First-principles data

Within PBE, a free-standing 2D crystal of ZrSnSe₄ (under an in-plane biaxial strain of +1.5%) is found to have a work function of 5.99 eV. A sheet of Nb3Br8 was studied in PBE, where its work function equals 4.26 eV. A free-standing 2D crystal of InP was studied in PBEsol (remark: doubtful), where its work function equals 5.75 eV. Within HSE03, a free-standing 2D crystal of HfTiSe₂Te₂ (remark: doubtful: this k-mesh is coarse for a metal) is found to have a work function of 4.86 eV. A free-standing 2D crystal of TiSeTe (at the lattice parameters of MoSeTe) was studied in PBE (remark: doubtful), where its work function equals 4.80 eV. A free-standing 2D crystal of ReTe₂ (at the lattice parameters of WTe₂) was studied in PBEsol, where its work function equals 2.80 eV. A sheet of HfBiCl (+1% biaxial strain in its plane) was studied in PBE (remark: doubtful), where its work function equals 3.82 eV. A sheet of MoTe2 (-2% uniaxial strain in its plane, at right angles to a shortest lattice vector) was studied in LDA, where its work function equals 4.84 eV. A free-standing 2D crystal of MoS₂ (under an in-plane biaxial strain of +2%) was studied in PBE, where its work function equals 5.85 eV. A sheet of Cd2AsCl was studied in PBE+D3(BJ) (remark: doubtful), where its work function equals 4.52 eV. A sheet of Cd2BiI was studied in PBE+D3(BJ) (remark: doubtful), where its work function equals 3.90 eV. Within r2SCAN, a free-standing 2D crystal of PdNb₂S₃Se₃ (remark: doubtful) is found to have a work function of 5.50 eV. A free-standing 2D crystal of SnMoSe₄ was studied in LDA, where its work function equals 5.49 eV. Within HSE06, a sheet of ZrSiTe is found to have a work function of 4.75 eV. Within PBE, a free-standing 2D crystal of Pb₃GeSSe₇ (at the lattice parameters of Sn₃GeSSe₇) is found to have a work function of 5.61 eV. A free-standing 2D crystal of Hg₂PBr was studied in WC (remark: doubtful), where its work function equals 4.00 eV. Within PBE, a free-standing 2D crystal of Hf₂TaSe₆ (under an in-plane biaxial strain of +0.8%) is found to have a work function of 4.92 eV. A sheet of Hf3TaS3Se5 (+1% biaxial strain in its plane) was studied in LDA, where its work function equals 5.31 eV. A free-standing 2D crystal of ReSSe (at the lattice parameters of WSSe) was studied in r2SCAN (remark: doubtful), where its work function equals 4.39 eV. Within TPSS, a free-standing 2D crystal of HfTi₂Se₆ (uniaxial strain of +2.4% in the sheet plane, transverse to the shortest primitive vector) is found to have a work function of 5.25 eV. Within PBE, a free-standing 2D crystal of NbS₂ (uniaxial strain of -1.5% in the sheet plane, transverse to the shortest primitive vector) is found to have a work function of 6.07 eV. Within PBEsol, a free-standing 2D crystal of TaS₂ (under an in-plane biaxial strain of -1.2%) is found to have a work function of 5.91 eV. Within revPBE, a sheet of Fe2SbPSe6 (remark: doubtful) is found to have a work function of 4.19 eV. Within PBEsol, a free-standing 2D crystal of NbPtS₄ is found to have a work function of 5.39 eV. A free-standing 2D crystal of Ta₄MoS₁₀ (under an in-plane biaxial strain of +3.2%) was studied in PBE, where its work function equals 5.97 eV. A sheet of Fe2SbCl was studied in PBEsol (remark: doubtful), where its work function equals 4.94 eV. Within PBEsol, a free-standing 2D crystal of InSb is found to have a work function of 4.31 eV. A sheet of PdNb2S6 (+2% biaxial strain in its plane) was studied in PBEsol, where its work function equals 5.74 eV. A free-standing 2D crystal of CdO (under an in-plane biaxial strain of +2.4%) was studied in PBE+D3(BJ), where its work function equals 4.31 eV. Within HSEsol, a free-standing 2D crystal of TaInPCl (under an in-plane biaxial strain of +3%) is found to have a work function of 4.54 eV. Within HSE03, a free-standing 2D crystal of TiMoSe₂Te₂ (at the lattice parameters of WMoSe₂Te₂) (remark: doubtful: this k-mesh is coarse for a metal) is found to have a work function of 4.65 eV. A free-standing 2D crystal of Mn₂AsPSe₆ was studied in PBEsol (remark: doubtful), where its work function equals 4.69 eV.